First-principles data

With PBEsol, we obtain for GePbN₂O in Cm a theoretical minimum direct energy gap of 0.984 eV. With optB88-vdW, we obtain for the calcium lead bromide CaPb₂Br₆ in R3̄m a frequency of the lowest Γ-point optical mode (negative values denote imaginary frequencies) of 18.04 cm⁻¹. Calculations on the scandium hafnium aluminum carbide Sc₂HfAlC in P4/mmm with PBEsol yield a DOS within ~0.2 eV of E_F of 0.383 states/eV per atom, a Hill-averaged shear modulus G_H of 97.79 GPa, a Young's modulus E in the Hill approximation of 232.0 GPa, an elastic stiffness coefficient c11 of 263.0 GPa, an elastic stiffness coefficient c12 of 39.98 GPa and an elastic stiffness coefficient c13 of 47.32 GPa. Calculations on the vanadium boride V₃B₄ in Immm (with the lattice vectors of Mo₃B₄) with HSE06 (remark: without LO-TO splitting) yield an ω_max(Γ) of 738 cm⁻¹. Calculations on In4Al3P2Sb5 in R3m with MACE-MPA-0 (machine-learned potential) yield a bulk modulus of 48 GPa. Calculations on ZrNiAl-type LaPdSn (+3% [112̄0] uniaxial strain) with WC yield a DOS within ~0.2 eV of E_F of 0.299 states/eV per atom. With r²SCAN+SOC, we obtain for the titanium nickel silicide TiNiSi₂ in P4/nmm a V/N of 13 Å^3/atom. With PBEsol, we obtain for NbVB2 in Pmc21 an E_f of -0.8 eV per atom.